{"compound": "ScAl2CON", "space_group": "R-3m, rhombohedral", "method": "DFT-r2SCAN", "cell volume per atom [A^3/atom]": 11.1}
{"compound": "Pd2Te3", "space_group": "R-3m, rhombohedral", "method": "optB86b-vdW", "mass density [g/cm³]": 8.32, "ΔE vs. competing phases [meV per atom]": 16, "electronic DOS g(EF) [per eV per atom]": 0.39}
{"compound": "Li2HgGeSe4", "space_group": "I-42m", "method": "DFT-r2SCAN", "cell volume per atom [A^3/atom]": 24.6}
{"compound": "RbInTe2", "space_group": "I4/mcm", "method": "DFT-HSE06", "calculated minimum direct energy gap [eV]": 2.17, "calculated band gap with SOC [eV]": 1.58}
{"compound": "Fe3InSn2", "space_group": "P6/mmm", "method": "r²SCAN+rVV10", "maximum on-site magnetic moment [Bohr magnetons]": 2.50, "μ0M [T]": 0.00, "absolute value of the spin polarization at EF [%]": 0.00, "energy gain of the FM state over the most stable alternative spin configuration [meV per magnetic atom]": -18}
{"compound": "Ti5AlSb2", "space_group": "I4/mcm, tetragonal", "method": "DFT-r2SCAN", "cell volume per atom [A^3/atom]": 17.8}
{"compound": "TiSb2", "space_group": "I4/mcm, tetragonal", "system": "(211) surface plane", "method": "DFT-r2SCAN", "work function [eV]": 4.42}
{"compound": "SrIr2O6", "space_group": "P-31m, trigonal", "method": "DFT-HSE06", "calculated minimum direct energy gap [eV]": 1.37}